We ran PET-OMat-S (machine-learned potential) on K₃AgBr₃I (Cm) and found that its lowest Γ-point phonon frequency excluding acoustic modes (imaginary reported as negative) is 34.67 cm^-1.
We ran DFT (PBEsol) on Sn₄SSe₂Te (P4/mmm) (at the lattice parameters of Pb₄SSe₂Te) and found that its computed band gap is 0.00 eV.
When HfTi₂Sn (Pmmm) is calculated with HSE06 hybrid DFT, the computed band gap is 0.00 eV.
We ran HSE06 hybrid DFT on Sc₂O₂S (scandium oxysulfide) (P3̄m1) (-1.5% biaxial strain parallel to (0001)) and found that its computed minimum direct band gap is 3.949 eV.
We ran DFT (PBEsol) on Zr₃TiC (Pm3̄m) and found that its volume per atom is 18.4 Å³/atom.
We ran HISS on InAl₃N₂As₂ (P3m1) (pressure: 5 GPa) and found that its computed band gap is 0.00 eV.
We ran DFT-LDA on SnIn₄Se₇ (P3̄m1) and found that its computed band gap is 0.00 eV.
We ran SevenNet-0 (machine-learned potential) on Fe₆ZnGe (P4/mmm) (+0.8% biaxial strain parallel to (001)) and found that its lowest Γ-point phonon frequency excluding acoustic modes (imaginary reported as negative) is 56.26 cm^-1.
When CuAlTe2 (I-42d) (+3% biaxial strain in the (100) plane) is calculated with r2SCAN meta-GGA, the lowest Γ-point phonon frequency excluding acoustic modes (imaginary reported as negative) is 62.80 cm^-1.
When CuGa3As2Te2 (P-4m2) (+1% biaxial strain in the (110) plane) is calculated with DFT (PBEsol), the lowest Γ-point phonon frequency excluding acoustic modes (imaginary reported as negative) is 48.24 cm^-1.
We ran DFT (PBEsol) on Ga₂Al₂N₃As (Cmm2) and found that its volume per atom is 13.4 Å³/atom.
We ran DFT (PBEsol) on Al₄PSb₃ (R3m) (remark: without LO-TO splitting) and found that its highest-frequency Γ mode without LO–TO splitting is 414 cm^-1.